Calculated properties

With r²SCANh, we obtain for CaRhO3 [Cmcm] a formation energy per atom of -1.91 eV/atom.
Calculations on GdCu2I4Br [I4/m] with r²SCAN yield a formation energy per atom of -0.94 eV/atom.
With r²SCAN, we obtain for BaRu2Ge2 [I4/mmm] a formation energy per atom of -0.51 eV/atom.
Calculations on KBaRu4Ge4 [F222] with r²SCAN yield a formation energy per atom of -0.35 eV/atom.
With r²SCAN, we obtain for InTaSe2 [P-6m2] a formation energy per atom of -0.72 eV/atom.
With r²SCAN, we obtain for MnCoNiSb [F-43m] a formation energy per atom of -0.11 eV/atom.
With r²SCAN+U, we obtain for CsKCoO3 [Aem2] a formation energy per atom of -1.38 eV/atom.
Calculations on Ti2Ni5Pt [Ama2] with r²SCAN yield a formation energy per atom of -0.56 eV/atom.